DFT results

## CdK2Si in Cmcm
SevenNet-0 (machine-learned potential) results
bulk modulus: 18 GPa

## RhBaSO6 in P312
MACE-MPA-0 (machine-learned potential) results
elastic modulus C44: 30.84 GPa
ν_VRH: 0.321
polycrystalline longitudinal elastic wave velocity vl: 5.729 km s⁻¹
polycrystalline shear wave velocity: 2.943 km s⁻¹
Debye temperature ΘD from the average sound velocity: 408.4 K

## HfSnTe4 in P-3m1, at 4 GPa
BEEF-vdW results
computed Eg: 0.00 eV

## PoSe3 in Im-3m, +2.25% isotropic strain within the (001) plane
PBEsol results
mean biaxial stress (tension positive): 3.167 GPa

## Mo2Al3Nb4 in P-3m1
PBEsol results
atomic volume: 16.3 Å³/atom

## LaCmBr3Cl3 in P-6, [11-20] axis strained uniaxially by -3%
PBEsol results
net magnetization: 0.88 μ_B/atom

## GaTiF6 in R-3
PBEsol results
polycrystalline shear wave velocity: 2.824 km s⁻¹
Debye temperature ΘD from the average sound velocity: 394.3 K

## hexaiododisilane in R-3
rev-vdW-DF2 results
conduction-band effective mass: 0.91 m0